When BiOF in R-3m (+4.5% shear strain between [1-100] and [0001]) is calculated with PBEsol+D3, the hole effective mass mh* harmonically averaged over directions is 1.532 mₑ, the energy relative to the unstrained structure is 4.018 meV per atom and the shear stress is 1.883 GPa.
We ran BLYP on Ba₂NbIrO₆ in Fm3̄m, no. 225 (remark: doubtful) and found that its hole effective mass mh* harmonically averaged over directions is 1.902 mₑ.